Simulation summary

Formula & Space group & Theory & Remark & Formation energy per atom [eV/atom] \\
\hline
hexagonal Al$_3$Ni$_2$CoZr$_3$ & No. 189 & HSE06 & - & -0.58 \\
tetragonal CuPtMg$_4$ & No. 97 & r2SCAN+D3(BJ)-ATM & - & -0.42 \\
orthorhombic SnTa$_5$ & No. 65 & MS-B86bl & doubtful: it includes the strain energy of another functional's geometry & -0.04 \\
monoclinic Ca$_3$ScNBiSb & No. 15 & optB88-vdW & doubtful: it includes the strain energy of another functional's geometry & -1.37 \\
tetragonal Zn$_4$PtY$_5$ & No. 123 & LDA & doubtful: it includes the strain energy of another functional's geometry & -0.45 \\
Ag2Hg4InGaSe8 & Pm & PET-OMat-S (machine-learned potential) & - & -0.31 \\
rhombohedral zinc hexafluorostannate & No. 148 & WC & - & -2.42 \\
Ba2In3GaO8 & R-3m & r2SCAN & - & -2.14 \\
monoclinic Te$_4$Bi$_3$AsCl$_4$ & No. 8 & PET-MAD-S 1.6+D3(BJ) (machine-learned potential) & - & -0.65 \\
Pt3AgO6 & Cmmm & MACE-MPA-0 (machine-learned potential) & - & -0.59 \\
monoclinic Be$_2$MgHg$_2$Se$_3$Te$_2$ & No. 8 & r2SCAN & - & -0.55 \\
monoclinic ZnTlCl$_3$ & No. 12 & PET-MAD-S 1.6 (machine-learned potential) & - & -1.34 \\